lead cadmium tin telluride Pb$_2$CdSnTe$_4$ in Imm2, orthorhombic
functional: DFT-r2SCAN
density: 7.345 g/cm³
mean nearest-neighbour (NN) spacing: 3.087 Å
lattice parameter a: 6.417 Å
lattice parameter b: 6.428 Å
c-axis lattice parameter: 25.34 Å

rock-salt SnAs in Fm-3m
functional: DFT-PBEsol
density: 6.888 g/cm³
mean nearest-neighbour (NN) spacing: 2.858 Å
lattice parameter a: 5.716 Å
Sn-site bond length averaged over the 6 nearest neighbours: 2.858 Å
expt.: a = 5.692 Å (cubic)

Al4Pb in P-3m1
functional: DFT-PBEsol
density: 5.249 g/cm³
mean nearest-neighbour (NN) spacing: 2.878 Å
lattice parameter a: 3.087 Å
c-axis lattice parameter: 12.08 Å
Al-site bond length averaged over the 12 nearest neighbours: 3.013 Å

Ti$_3$VCo$_4$ intermetallic in P4/mmm, tetragonal
functional: DFT-PBEsol
density: 7.144 g/cm³
mean nearest-neighbour (NN) spacing: 2.527 Å
lattice parameter a: 2.929 Å
c-axis lattice parameter: 11.65 Å
mean first-shell distance at the Co site: 2.635 Å

Au$_2$Ag$_3$ intermetallic in I4/mmm, tetragonal
functional: DFT-r2SCAN
density: 13.71 g/cm³
mean nearest-neighbour (NN) spacing: 2.904 Å
lattice parameter a: 2.908 Å
c-axis lattice parameter: 20.56 Å
shortest interatomic distance involving Au: 2.908 Å

tantalum germanide TaGe$_2$ in I4/mmm, tetragonal
functional: DFT-r2SCAN
density: 11.22 g/cm³
mean nearest-neighbour (NN) spacing: 2.761 Å
lattice parameter a: 3.378 Å
c-axis lattice parameter: 8.459 Å
shortest interatomic distance involving Ta: 2.761 Å
expt.: TaGe2 (CrSi2 type, P6222): density 11.28 g/cm³ (pycnometric)

rhombohedral Cu3K2RbSb2 in R-3m, No. 166
functional: DFT-HSE06
density: 4.148 g/cm³
mean nearest-neighbour (NN) spacing: 2.962 Å
lattice parameter a: 6.134 Å
c-axis lattice parameter: 22.03 Å
Sb-site bond length averaged over the 3 nearest neighbours: 2.531 Å

Br$_3$C$_6$F$_3$ in C2/c, monoclinic
functional: r2SCAN+D3(BJ)
density: 3.029 g/cm³
mean nearest-neighbour (NN) spacing: 1.487 Å
lattice parameter b: 12.92 Å
∠(a, c) of the conventional cell: 118.4 degrees
mean first-shell distance at the Br site: 1.873 Å